A freestanding 0.18-nm-thick (100)-oriented thin film of trimolybdenum silicide (Mo3Si) [Pm-3n] (1 atomic layer, both faces Mo/Si-terminated, 300 K, current along the less conductive in-plane <100> axis) was studied in PBEsol on rescaled r2SCAN geometries (remark: not checked against measurements; partly reconstructed from the ideal cut; functionals differ widely on its moments; very sensitive to the Fermi level), where its ballistic Landauer conductance per width equals 0.942 G₀/nm, its area-specific ballistic conductance G_bal/A equals 0.400 ×10¹⁵ S/m², its per-area ballistic conductance ratio (G/A)/(G/A)_bulk equals 0.494 and its ratio of electrical conductivity to that of the bulk for a common constant relaxation time equals 0.236. The Ge-Al pair (Ge_Y–Al_Y) in C-type yttrium oxide (charge -1, C1 symmetry, local vibrational mode: the highest of 3 found about its light atoms, mainly a stretch of O-Al) was studied in r2SCAN meta-GGA (remark: its lab check passed, but had no case like this), where its harmonic isotopic shift on replacing ¹⁶O with ¹⁸O at a site 1.80 Å from the defect's Al equals -14.3 cm-1. Within optB88-vdW//rev-vdW-DF2, an adlayer of PtCp on Pt(111) (1.69 nm² cell) (remark: not checked against measurements) is found to have a mean formation energy per adsorbate at 5.3 per nm², against Pt(s), CH4(g) and H2(g) of 5.84 eV. gaseous RuO(OH) (name: hydroxooxoruthenium) was studied in binary-encounter-Bethe (BEB) theory on G0W0 levels//ωB97X-D3(BJ) (remark: not checked against measurements; a ground state's spin is unsure), where its maximum total EI cross section equals 9.63 Å² and its electron energy at the ionization cross section maximum equals 84 eV. Within r2SCAN meta-GGA, a Ga atom (bonded to 5 O and 1 H; to 5 O without the defect; 1.80 Å from the defect) at an O vacancy with one H 4.2 Å away (charge -1; as H on metal; the missing O was bonded to 2 In and 2 Ga; the metals nearest to the vacant site are In at 1.6 Å, Zn at 1.8 Å, Ga at 1.9 Å, Ga at 3.1 Å and Ga at 3.6 Å) in amorphous In-Ga-Zn oxide (In:Ga:Zn = 2:3:1) (remark: such values missed their lab check; a learned potential made the glass; it may ionize in a larger cell; metals trap two of the electrons, and in HSE06 such forms are almost never as stable as charge +1) is found to have a ⁷¹Ga NMR quadrupolar coupling parameter C_Q of 15.7 MHz and an EFG asymmetry parameter η of 0.47. An O atom (in CO; bonded to C; one of 2 alike) of the adsorbed product of the step W(CO)5* → W(CO)4* + CO* (earlier: W(CO)6 dissociates at its bond to CO) on bare Al(111) (coverage 0.91 per nm²) was studied in r2SCAN+rVV10 (remark: the product may have lower forms), where its length of the O–C bond equals 1.14 angstrom and its height h above the top non-H atom of the adsorbate-free slab equals 3.2 angstrom. Ta on Al's site in α-Al2O3 [R-3c] (charge -3, spin 1/2, about C1 symmetry, nucleus: Al with 3 O at 1.83 to 1.93 Å, 2.54 Å from the atom with the most spin) was studied in PBEsol on HSE06 geometries (remark: this charge is never the stable one; the isotropic part lacks core polarization), where its ²⁷Al isotropic hyperfine coupling constant equals 6.40 MHz and its ²⁷Al dipolar hyperfine coupling b (A_∥ = a_iso + 2b) equals 3.90 MHz. Within HISS, H_i close to the Si(001)–SiO2 boundary (1.2 Å into the Si from interface 1, bonded to 2 Si at charge +1, bonded to 1 Si at charge -1) (remark: one site in one model; the same calculation in HSE06 missed its lab check) is found to have an E_t − E_v (+1/-1), Si of 0.96 eV. CH3CH(CH2)CH3 group transfer from adsorbed Al(CH3CH(CH2)CH3)Cl2 to the Al-terminated Ni2Al3(10-11) surface leaving adsorbed AlCl2 was studied in optB88-vdW//rev-vdW-DF2 (remark: this method puts whole depositions too far uphill), where its reaction energy for separately adsorbed reactants and products equals 0.29 eV. An Al-vacancy complex (V_C–Al_C) in cubic diamond (carbon) (net spin 0 μB at charge +1 and 1 μB at charge 0) was studied in HSE06 hybrid DFT (remark: from an extrapolated curve; such barriers missed their lab check, and real ones can be far lower), where its classical thermal barrier for hole capture from the 1D configuration-coordinate model, starting charge state 0 equals 1.13 eV. Within PBEsol ΔSCF on r2SCAN+rVV10 geometries, an N atom (bonded to 2 C and Sn, and to Ni of the surface; one of 2 alike) of intact adsorbed Sn(NMe2)4 on bare (010) surface of NiSi (space group Pnma, b < a and b < c) (coverage 0.44 per nm²) (remark: not checked against measurements; the thin slab distorts; the surface is metastable, as it has a lower form; at best metastable, as a reacted form is lower) is found to have a N 1s BE shift vs. N bonded to 2 C and Sn in Sn(NMe2)4(g) (WF of adsorbate-free surface added) of -1.28 eV. A free-standing 0.47 nm diameter [2-1-10] nanowire of Ta2N [P-3m1] (4 atoms per repeat, as Ta2N2) was studied in RPBE on rescaled r2SCAN geometries, where its theoretical E_g equals 0.07 eV. When undoped Ta2N (hexagonal, P63/mmc) is measured, the band gap is 0 eV (metallic, no gap). Within HSE06 hybrid DFT, interstitial O near the interface of amorphous HfO2 on amorphous In2O3 (0.3 Å into the amorphous HfO2 from interface 2, bonded to 1 Hf + 2 O at charge +2, bonded to 3 Hf at charge -2) (remark: one site in one model) is found to have a net spin polarization N↑ − N↓ in charge state +1 of 1 μ_B, a nearest-neighbor distance of the O atom, to O, charge state +1 of 1.323 angstrom, a partial charge of the oxygen atom from intrinsic atomic orbitals, charge state +1 of -0.14 e and a maximum on-site spin moment from Hirshfeld partitioning, on O, charge state +1 of 0.53 μ_B. Within transition-state theory with Eckart tunneling on ωB97M-V//ωB97X-D3(BJ), the protonolysis channel of the gas-phase Al(CH3)2Cl + CH3C(O)OH reaction leading to Al(CH3C(O)O)(CH3)2 + HCl (remark: this method missed its lab check on rates; overstated, as the saddle lies below the reactants) is found to have a base-10 logarithm of the high-pressure-limit probability of reaction per collision at 100 °C of -2.5, a base-10 logarithm of the high-pressure-limit probability of reaction per collision at 200 °C of -3.1, a base-10 logarithm of the high-pressure-limit probability of reaction per collision at 300 °C of -3.4 and a base-10 logarithm of the high-pressure-limit probability of reaction per collision at 400 °C of -3.6. Within RPBE//r2SCAN+rVV10, the reaction H2O(g) → O(surface) + H2(g) on InP(110) surface carrying 12.2 adsorbed oxygen atoms per nm², with no adsorbates beforehand (1.47 nm² cell) (remark: r2SCAN+rVV10 missed its lab check on metals; a rebuilt layer, which a real surface needn't reach) is found to have a mean energy of reaction for building up this coverage from zero of -0.24 eV. the intermediate in the aqueous oxidation of the Si-H bond of SiH(SiH3)F-H (a cluster model of silicon) by HO2⁻ (3 further explicit waters, etchant at 1 mol/L, multistep oxidation; at this point: adduct) was studied in B3LYP-D4/C-PCM, where its r(Si–H_leaving) equals 1.493 angstrom, its Si–O distance to the incoming group equals 1.846 angstrom and its new bond–leaving group bond angle equals 92 °.